Calculated properties

According to DFT-r2SCAN, In-doped polar orthorhombic ZrO2 (Pca2₁) with In on 6.25% of cation sites and charge-compensating vacancies on 1.56% of O sites (σ = 0, Zr30In2O63 SQS (one configuration), homogeneous P reversal through P4_2/nmc) (remark: not checked against measurements) has an energy barrier to polarisation reversal, ΔEb of 30.2 meV per formula unit, a ΔE between final and initial polarization states, E_final − E_initial, with dopants kept on their original sites of 0.9 meV per formula unit and a Ps = ΔP/2 along the c axis of 47.7 μC cm⁻².